First-principles data

amorphous In-Ga oxide (In:Ga = 1:1), 11 O atoms (those within 4 Å of the defect) at interstitial H (charge -1; as H on metal; nearest metals In at 1.8 Å, In at 2.0 Å, Ga at 3.1 Å, Ga at 3.5 Å and Ga at 3.7 Å)
functional: r²SCAN
remark: not checked against measurements; a learned potential made the glass; usually not the lowest form at this charge; without the cell's charged background, about 0.2 eV higher per unit of positive charge
mean O 1s binding energy shift in the initial-state approximation, relative to the same atoms without the defect: -0.13 eV

amorphous SiO2 with 4.1 OH/nm², band of the bend of OH bonded to Si (mixed with the Si-O stretch of OH bonded to Si; motion of the slab's own bonds; one mode per cell) at the reacting site after the step O-H* + O-Ru(EtCp)* → (O)2Ru* + EtCpH (earlier: Ru(EtCp)(dmpd) binds at O-H and loses dmpd as Hdmpd; dmpd = 2,4-dimethylpentadienyl), A_cell = 1.5 nm²
functional: rev-vdW-DF2
remark: not checked against measurements; one small patch, and a learned potential made the glass; the product may have lower forms
infrared band strength per cell for out-of-plane polarisation: 66 km/mol

MgO (magnesia), (Al_Mg–H_i) defect complex, charge +1, spin 1/2, about Cs symmetry, nucleus: Al with 6 O at 1.89 to 1.99 Å, part of the defect, 3.5 Å from the atom with the most spin
functional: HSE
remark: this charge is never the stable one; the isotropic part lacks core polarization
aluminum-27 A-tensor principal value closest to zero: 7.69 MHz
intermediate-magnitude principal component of A(²⁷Al): 8.07 MHz
largest-magnitude principal component of A(²⁷Al): 11.0 MHz

a Si dangling bond (backed by three Si) near the interface of SiO2 on Si(001) (model 3), 0.8 Å into the Si from interface 2, total charge 0, reaction: Si• + HF → Si-F + H
functional: LC-ωPBE + transition-state theory with a kT/h prefactor
remark: one path at one site in one model; the released atom ends up bonded, not free; not checked against measurements
log10 of the zero-point-energy-corrected forward reaction frequency in Hz (s⁻¹) at 125 °C: -1.2
log10 of the zero-point-energy-corrected forward reaction frequency in Hz (s⁻¹) at 400 °C: 4.8

In-Ga-Zn oxide (amorphous, 3:2:1 metal atomic ratio), Ga atom (with a share of the trapped electrons; neighbours O at 1.87, 1.90 and 2.02 Å; nearest metal Zn at 2.52 Å; 3.63 Å from the defect) at interstitial H (charge -1; as a hydroxyl; nearest metals Ga at 2.4 Å, In at 2.8 Å, Zn at 2.9 Å, Zn at 3.0 Å and Ga at 3.6 Å)
functional: HSE06 ΔSCF on r2SCAN geometries
remark: not checked against measurements; a learned potential made the glass; it may ionize in a larger cell; metals trap two of the electrons, and in HSE06 such forms are almost never as stable as charge +1; includes a lasting rearrangement of the glass; without the cell's charged background, about 0.2 eV higher per unit of positive charge
Ga 2p binding energy relative to the average for gallium in the defect-free film: -0.98 eV

freestanding anatase (I41/amd) TiO2 (110) slab with 12 cation layers, adsorbate density 1 HF/25 Å² on each face
functional: one-shot HSE06 on r2SCAN+rVV10 orbitals and geometries
remark: not checked against measurements; sensitive to the arrangement of H; the k-mesh can miss a band edge
ionisation energy (mean of both faces): 9.82 eV

zinc-blende boron arsenide, Ag_B
functional: DD-RSH-CAM
remark: less sure for a partly filled d or f shell
(+/0) thermodynamic transition level above the valence band edge: 0.42 eV
(+/0) thermodynamic transition level below the conduction band edge: 1.37 eV
(0/−) thermodynamic transition level above the valence band edge: 0.89 eV
(0/−) thermodynamic transition level below the conduction band edge: 0.91 eV
(−/2−) thermodynamic transition level above the valence band edge: 1.47 eV
(−/2−) thermodynamic transition level below the conduction band edge: 0.32 eV

aqueous [Ga(C6H6NO6)(H2O)2], octahedral, singlet, ligand bound by 1 amine N and 3 carboxyl O; ligand, in any protonation state: nitrilotriacetate
functional: ωB97M-V/SMD//B3LYP-D4 with 12 explicit outer waters
net IAO charge on the outer-sphere waters: 0.06 e

Ag diffusion along the Cu(111)/N-terminated TiN(111) coincidence interface, 4:3 lattice match, 30° rotation, strains of -2.4% and -2.4% in TiN
functional: GGA-PBEsol
remark: the same calculation in r2SCAN missed its lab check; an idealized interface
energy of Ag in the substitutional position above its ground-state configuration there: 0.00 eV
energy of substitutional Ag paired with an Cu-site vacancy, relative to the lowest-energy Ag state there: 0.31 eV

polar orthorhombic (Pca21) ZrO2, (101) film at +3% biaxial strain, lowest unconstrained path found for polarization reversal in 32 formula units
functional: HSE06 on r2SCAN+rVV10 geometries
calculated band gap (at the transition state): 5.48 eV

N substituting for O near the a-SiO2/a-InGaZnO4 interface, site in the amorphous InGaZnO4 film, 2.5 Å off interface 1, bonds to 1 gallium, 1 indium and 1 zinc
functional: HISS
remark: one site in one model; a nearby site is lower; a lower state of another sort isn't counted; includes a wider rearrangement of the stack; not converged with the cell's size; an unsure charge correction; its depth differs with its charge; the same calculation in HSE06 missed its lab check
spacing of the (q/q−1) and (q+1/q) charge transition levels, U_eff = ε(q/q−1) − ε(q+1/q), at q = +4: 0.12 eV

In-Ga-Zn oxide (amorphous, 1:4:1 metal atomic ratio), O atom (bonded to 3 Ga; 3.69 Å from the defect) at an O vacancy holding one H (charge +1; as H on metal; the missing O was bonded to 2 Ga and 1 Zn; nearest metals Ga at 1.7 Å, Ga at 2.2 Å, Zn at 2.7 Å, Ga at 2.9 Å and Ga at 3.5 Å)
functional: HSE06 on r2SCAN geometries
remark: such values missed their lab check; a learned potential made the glass
C_Q(¹⁷O): 5.75 MHz

H-covered Si(110) surface, apart from the reacting sites, reaction Ge2H6(g) → Ge2H5* + H* (dissociative adsorption) at two top atoms that face each other across a trough (bare Si and bare Si), lateral cell area of 1.25 nm²
functional: transition-state theory on HSE06-D3(BJ)//r2SCAN+rVV10
remark: r2SCAN+rVV10 missed its lab check on barriers; a barrierless path may exist
log10 k (s⁻¹) for barrier crossing from the adsorbed state, 800 °C: 12.0
log10 k (s⁻¹) for barrier crossing from the adsorbed state, 1000 °C: 12.1

gas-phase GaH(C2H5)2 + AlH3 ligand-exchange product complex before dissociation into GaH2(C2H5) and AlH2(C2H5), S = 0
functional: ωB97X-D3(BJ)
entropy change from the isolated reactants at 298 K and 1 bar: -161.2 J/(mol K)
Ga···Al separation in the additional bonding contact between the reactants: 2.59 Å
Ga–Al Mayer BO (additional inter-reactant bond): 0.35
Ga···H separation in the additional bonding contact between the reactants: 1.75 Å
Ga–H Mayer BO (additional inter-reactant bond): 0.45
Hirshfeld group charge Q of the atoms originating from the first reactant: -0.04 e

reaction Al(hfac)Cl2* → AlCl2* + hfac* on Al/Cu-terminated η2-CuAl(001) (axes b < c < a), hfac: hexafluoroacetylacetonate
functional: RPBE//rev-vdW-DF2
activation energy from the adsorbed reactant: 1.17 eV
ETS relative to the gas-phase reactant: 0.07 eV

aqueous-phase oxidation of SiF3-SiH2OH (a model cluster for silicon) by HO2⁻ at the Si-Si bond, with 3 extra water molecules treated explicitly, 1 mol L⁻¹ etchant, oxidation via a multistep mechanism
functional: r2SCAN-D4/SMD//B3LYP-D4
remark: this method missed its lab check; the change with temperature is unreliable
per-bond log10 TST rate (rate in s⁻¹) for 1 M etchant at T = 80 °C: 6.0

lone S ad-atom on Re(0001)
functional: RPBE
remark: not checked against measurements
adatom adsorption energy E_ads (gas-phase atom as zero, negative if bound): -5.326 eV

(001) surface of SnF4, reaction Sn* + F* + CH3SH(g) → Sn(SCH3)* + HF(g) at a top Sn atom (originally bonded to 6 F), A = 1.65 nm² per surface cell
functional: ωB97M-V//r2SCAN+rVV10
remark: not checked against measurements
ligand uptake energy (negative = exothermic): -0.50 eV

zinc-blende ZnS (space group F-43m), Fe on Zn's site
functional: HSE
remark: this method missed its lab check on levels
emission bandwidth at 300 K for electron capture by a center of charge +1: 0.34 eV

the reaction Pt(CH3)2(Cp)* → Pt(CH3)2* + (Cp)* on Si-terminated PtSi(011) (axes b < a < c)
functional: harmonic transition-state theory on optB88-vdW//rev-vdW-DF2
remark: the same calculation in rev-vdW-DF2 missed its lab check on barriers; a pose with a barely broken bond is lower; the barrier may be too low, as DFT didn't follow the whole path
log10 of the reverse rate constant in s⁻¹ at 300 °C, per site at unit coverages: 5.0

single Cu-for-Ni substitution 1.4 Å under the terminating Al plane of NiAl(100)
functional: rev-vdW-DF2
remark: this method missed its lab check on pure metals
E_segr from a like site at 4.3 Å depth to this site (negative if exothermic): -0.01 eV

In-Ga-Zn oxide (amorphous, 1:1:2 metal atomic ratio), O atom (bonded to 1 Ga and 3 Zn; 3.00 Å from the defect) at an O vacancy with one H 3.1 Å away (charge -1; as H on metal; the missing O was bonded to 1 In, 1 Ga and 2 Zn; the metals nearest to the vacant site are In at 1.7 Å, In at 2.1 Å, Zn at 2.2 Å, Ga at 2.7 Å and Zn at 3.2 Å)
functional: LAK on r2SCAN geometries
remark: such values missed their lab check; a learned potential made the glass; metals trap two of the electrons, and in HSE06 such forms are almost never as stable as charge +1; includes a lasting rearrangement of the glass
C_Q(¹⁷O): 1.86 MHz

polar orthorhombic ZrO2(111) thin film (space group Pca2_1) with gold (111) top and bottom electrodes shorted together, MFM stack with abrupt interfaces, single-domain FE of 6 cation layers, FCC gold strained to the FE lattice, P counted from nonpolar cubic fluorite
functional: r2SCAN+rVV10
remark: not checked against measurements; the electrode is strained by up to 6.8%; an electrode reconstructed
fraction of the bulk out-of-plane polarization retained at the center of the film: 89 %

amorphous In-Ga oxide (In:Ga = 3:1), H atom (neighbours In at 1.85 Å (which has 5 O), In at 1.97 Å (4 O); nearest O at 2.83 and 2.89 Å) at an O vacancy holding one H (charge -1; as H on metal; the missing O was bonded to 3 In and 1 Ga; nearest metals In at 2.1 Å, In at 2.2 Å, Ga at 2.5 Å, In at 2.7 Å and In at 3.6 Å)
functional: LAK on r2SCAN geometries
remark: such values missed their lab check, which had only other elements; a learned potential made the glass; it may ionize in a larger cell; metals trap two of the electrons, and in HSE06 such forms are almost never as stable as charge +1
C_Q (e²qQ/h) of ²H: 0.067 MHz
electric field gradient asymmetry parameter: 0.14

Mo/o-Hf0.5Zr0.5O2/Mo stack in short circuit ((001)-oriented Pca2_1 film, (110)-oriented metal), 8 cation planes thick, ordered alloy, bcc Mo strained to fit the film, abrupt single-domain model, polarization counted from cubic fluorite, with Ta in place of the metal of the electrode's first plane at its top interface, polarized away from the top interface, at the interface that the polarization points toward
functional: r2SCAN+rVV10
remark: not checked against measurements; the film reconstructed here
number of contacts from film Zr to electrode Mo, normalized by interface area: 13.9 per nm²
length of the shortest contact between zirconium in the film and molybdenum in the electrode: 2.79 Å
mean contact distance between the film's zirconium and the electrode's molybdenum atoms: 3.18 Å

Ir(111) + 0.25 ML O (fcc hollow, 2×2) + 7.9 F/nm², reaction F(g) → F(surface), A = 1.02 nm² per surface cell
functional: r2SCAN+rVV10
remark: this method missed its lab check; a rebuilt layer, which a real surface needn't reach
mean differential reaction energy over the range from zero to this coverage: -3.29 eV

In-Ga-Zn oxide (amorphous, 1:3:6 metal atomic ratio), O atom (bonded to 1 Ga and 2 Zn; 2.60 Å from the defect) at an O vacancy holding one H (charge -1; as H on metal; the missing O was bonded to 2 Ga and 2 Zn; nearest metals Zn at 1.8 Å, Zn at 2.2 Å, Ga at 2.7 Å, Ga at 3.1 Å and Ga at 3.4 Å)
functional: HSE06 on r2SCAN geometries
remark: such values missed their lab check; a learned potential made the glass; it may ionize in a larger cell; metals trap two of the electrons, and in HSE06 such forms are almost never as stable as charge +1
C_Q(¹⁷O): 4.49 MHz

bare TiN(100), ordered monolayer of the phosphonic acid C18H39O3P (R-PO(OH)2 → RPO3H* + ½ H2, R = octadecyl)
functional: optB88-vdW on rev-vdW-DF2 geometries
remark: this kind of calculation missed its lab check
packing density with the lowest energy per molecule among 3.2, 3.74 and 4.48: 4.48 molecules/nm²

Ge (germanium), vanadium on a lattice site, at the measured lattice, charge -1, spin 1, about Td symmetry, nucleus: Ge with 4 Ge at 2.44 to 2.45 Å, 4.02 Å from the atom with the most spin, mean of 12 alike
functional: DD-PBE0 on HSE06 geometries
remark: the isotropic part lacks core polarization
⁷³Ge Fermi contact hyperfine interaction: -4.56 MHz
b(⁷³Ge) (hyperfine tensor with A∥ = a + 2b): -0.04 MHz

pristine rhodium (111) substrate, C atom (bonded to 3 H and S) of intact adsorbed MeSH, adsorbate coverage of 1.01 per nm²
functional: PBEsol ΔSCF on r2SCAN+rVV10 geometries
remark: not checked against measurements; at best metastable, as a reacted form is lower
core-level C 1s binding-energy shift (relative to C bonded to 3 H and S in gaseous MeSH, after adding the adsorbate-free surface's work function): -1.43 eV

wurtzite AlN (space group P63mc), Ga on Al's site next to Li on Al's site, charge -1, spin 1/2, about Cs symmetry, nucleus: Li with 4 N at 1.95 to 2.36 Å, part of the defect, 2.36 Å from the atom with the most spin
functional: PBEsol on HSE06 geometries
isotropic hyperfine constant a(⁷Li): 0.96 MHz
anisotropic ⁷Li hyperfine constant b (A∥ = a + 2b): 1.70 MHz
⁷Li quadrupolar coupling constant CQ: -0.35 MHz
spin-up minus spin-down electron count in the atom's Voronoi cell: 0.019 electrons

an extra O atom in amorphous TiSi, mean over cells, most stable site half filled in equilibrium with ideal triplet O2 gas
functional: RPBE on rescaled r2SCAN geometries
remark: not checked against measurements; a site's energy may be too low, if the glass itself settled; a most stable site has a host atom moved to another place, and a lower one may have been missed; a learned potential made the glass
log₁₀(p/bar) of the gas at 25 °C: -105.2
log₁₀(p/bar) of the gas at 100 °C: -82.2
log₁₀(p/bar) of the gas at 400 °C: -41.4